Simulation summary

PBEsol on HSE06 geometries predicts that an iridium interstitial (Ir_{i}) in monoclinic hafnium oxide (charge +2, spin 1/2, about Ci symmetry, nucleus: O with 4 Hf at 2.19 to 2.28 Å, 2.64 Å from the atom with the most spin, mean of 2 alike) (remark: the sign means little, as η is near 1) has a quadrupole coupling eQVzz/h of ¹⁷O of -1.95 MHz.
r2SCAN on HSE06 geometries predicts that a sodium-on-aluminum substitution (Na_{Al}) in alpha-alumina (space group R-3c) (charge +1, spin 3/2, about C3 symmetry, nucleus: O with 4 Al at 1.84 to 2.04 Å, 2.77 Å from the atom with the most spin, mean of 3 alike) (remark: the ground state is unsure) has a quadrupole coupling eQVzz/h of ¹⁷O of 1.41 MHz and a net spin on the atom (in its Voronoi cell) of 0.028 electrons.
r2SCAN on HSE06 geometries predicts that Ge on Zr's site next to Hf on Zr's site in monoclinic ZrO2 (space group P21/c) (charge -1, spin 1/2, about C1 symmetry, nucleus: O with 3 Zr at 2.10 to 2.21 Å, 2.46 Å from the atom with the most spin) (remark: this charge is never the stable one) has a quadrupole coupling eQVzz/h of ¹⁷O of -0.91 MHz and a net spin on the atom (in its Voronoi cell) of 0.059 electrons.